DFT results

transition-state theory on r²SCAN+rVV10 (no better than guessing on published processes) run on bare TiN(100) versus amorphous SiO2 with 4.1 OH per nm², initial uptake of bis(cyclopentadienyl)dihydridomolybdenum after the inhibitor bis(dimethylamino)dimethylsilane (100 Pa; a full layer wherever it stays), precursor supplied at 10 Pa (remark: this method missed its lab check on sticking probabilities; first steps on ideal surfaces, not a film's selectivity; one patch of a glass that a learned potential made; the slab has a lower form; this approach missed its lab check on selectivity; uptake on SiO2 is rough; uptake on TiN(100) may be too low) finished: log10 of the uptake rate on TiN(100) over that on SiO2 (150 °C) = 10.7, log10 of the uptake rate on TiN(100) over that on SiO2 (250 °C) = 8.6, log10 of the uptake rate on TiN(100) over that on SiO2 (350 °C) = 23.1